Calculated properties

Compound; Symmetry; Case; Theory; Remark; Result
Ag₄Se₇TeY₄; P3m1; -; MACE-MPA-0 (machine-learned potential); -; elastic Debye temperature θ_D 175.1 K
Ca₂I₆Mn; R3̄; sheet, 2-layer-thick film; rVV10; -; calculated E_g 1.8 eV
Hf2SnSb3; P-4m2; -; DFT-HSE06; -; DOS within ~0.4 eV of E_F 0.297 states/eV per atom
Fe₃Ni; R3̄m; (0001) slab, t_film = 6.5 Å; DFT-r2SCAN; -; E_vac − E_F 3.8 eV
IrNiY₂; Amm2; (010) slab, t_film = 5.8 Å; HSE12s; -; calculated E_g 0.0 eV
SSeTeZn₃; Imm2; (100) slab, t_film = 4.0 Å; DFT-r2SCAN; -; CBM depth below vacuum 3.1 eV
Al₃AsGaN₃; P3m1; -; rev-vdW-DF2; -; DOS within ~0.2 eV of E_F 0.126 states/eV per atom
AlAs₂Ga₃P₂; P1̄; -; HSEsol; -; directional harmonic mean hole mass ⟨1/m_h*⟩⁻¹ 0.235 m_0
O₅Sc₂Sr₂; C2/m; (010) slab, t_film = 8.2 Å; DFT-r2SCAN; -; E_surf 1.1 J m-2
Ag₂IrY₃; P3̄m1; (101̄0) slab, t_film = 12.8 Å; DFT-r2SCAN; -; "mean nearest-neighbour distance 2.950 Å; slab thickness between the outermost nuclei 11.35 Å; min. internuclear distance 2.837 Å"
CoIn₈; P6̄2m; -; HISS; -; calculated E_g 0.0 eV
tristrontium silicate; P4/ncc; Ir-on-Sr substitution (IrSr) (6-fold site), 1/12 substitution; DFT-PBEsol; -; net spin magnetisation per cell 1 μ_B
In₃PdSc₄; -; (110) film, approximately 9 Å thick, indexed in the ordered unit cell, with Ga on the outermost In sites; HSE12s; -; E_vac − E_F 3.6 eV
S₄SnV; P2/c; -; r²SCAN+D3(BJ); doubtful: it includes the strain energy of another functional's geometry; ΔH_f -0.7 eV/atom
Al₉Hf₂Sc; P4/mmm; Pb-on-Al substitution (PbAl) (site 4 of 4), 1/36 substitution; DFT-HSE06; -; energy of substitution 1.7 eV
AgBa₂In₇; P4̄m2; -; DFT-r2SCAN; -; "cell length a 4.935 Å; c-axis length 12.04 Å"
CPRu₂Y; Cmcm; -; DFT-HSE06; -; DOS within ~0.2 eV of E_F 0.251 states/eV per atom
copper; Fm3̄m; substitutional Co (CoCu), Co doping level: 12.5%; DFT-r2SCAN; -; "spin polarization around the Fermi energy -15.80 %; net spin magnetisation per cell 1.8 μ_B; maximum site-projected spin moment 1.867 μ_B"
2H delafossite CuO₂Y; -; Ru-on-Y substitution (RuY), 1/8 substitution; DFT-PBEsol; -; "net spin magnetisation per cell 1 μ_B; maximum site-projected spin moment 0.670 μ_B"
Ru4Ni; Immm; (010) surface, 7.4 Å film; DFT-PBEsol; -; E_vac − E_F 5.1 eV
Cs₄Hg₄KRb₃Te₄; P222; -; DFT-HSE06; -; "crystallographic density D_x 5.101 g/cc; mean nearest-neighbour distance 3.766 Å; cell length a 8.822 Å; unit cell dimension b 8.884 Å; c-axis length 8.888 Å; mean interatomic distance between rubidium and its 8 nearest neighbouring atoms 3.796 Å"
Li2ZrO3; Cmmm; (100) surface, 4.2 Å film; DFT-PBEsol; -; E_vac − E_VBM 5.8 eV
MoS₂Se₂Ta; Pmc2₁; sheet, 2-layer-thick film; r²SCAN+D3(BJ); -; DOS within ~0.2 eV of E_F 0.459 states/eV per atom
AsGa₄InP₄; Cm; Zn-on-Ga substitution (ZnGa) (site 3 of 4), 1/12 substitution; DFT-r2SCAN; -; energy of substitution 0.9 eV
AlIn₂Sc₃; P4/mmm; neutral Sc-site vacancy (VSc) (next to 8 In and 4 Sc), supercell size: 24 atoms; DFT-r2SCAN; -; DOS within ~0.4 eV of E_F 0.677 states/eV per atom
Cd₂PoS; I4̄2d; (110) slab, t_film = 6.7 Å; DFT-PBEsol; -; CBM depth below vacuum 4.0 eV
KAg2; P63/mmc; -; DFT (LDA); doubtful: it includes the strain energy of another functional's geometry; ΔH_f 0.0 eV/atom
BaMgF4; Cmcm; Cu substituting for Mg, 1 in 4; mBJ; -; "net spin magnetisation per cell 1 μ_B; maximum site-projected spin moment 0.867 μ_B"
Si2GeSn; I212121; Ga substituting for Si (next to 2 Ge and 2 Si), 1 in 16; DFT-r2SCAN; -; energy of substitution 0.0 eV
In₈Zn; -; (100) film, slab thickness ca. 10 Å, Miller indices {110} in the underlying cubic lattice, Hg substitution at the outermost In positions; DFT-PBEsol; -; E_vac − E_F 4.1 eV
FeRh2Se4; P-1; Au substituting for Fe, 1 in 4; DFT-r2SCAN; -; "cell length a 3.749 Å; unit cell dimension b 6.487 Å; c-axis length 6.725 Å; average distance from the impurity site to the 8 nearest atoms 2.754 Å; ΔV_atom/V_atom 1.696 %"
As₂BiS₃Y₆; P1̄; -; DFT-PBEsol; -; DOS within ~0.4 eV of E_F 0.339 states/eV per atom